Computed values

Task: estimate the HSE06 result for the Hᵢ–Ag_Si pair in Si (charge -1, spin 1/2, about Cs symmetry, nucleus: Si with 4 Si at 2.36 to 2.37 Å, 3.84 Å from the atom with the most spin, mean of 2 alike) (remark: not fully relaxed).
Answer: atomic spin population (Voronoi partitioning) 0.034 electrons, s-projected spin magnetization within the atom's PAW sphere 0.003 electrons, l = 1 component of the spin population in the atom's PAW sphere 0.012 electrons and d-projected spin magnetization within the atom's PAW sphere 0.001 electrons